Simulation summary

* sodium niobium oxide in Pc: r2SCAN density 4.57 g cm⁻³, ΔE vs. competing phases -50 meV atom⁻¹, E_coh 5.95 eV atom⁻¹; vs experiment: NaNbO3 (perovskite type): density 4.556 g/cm³ (X-ray cell volume)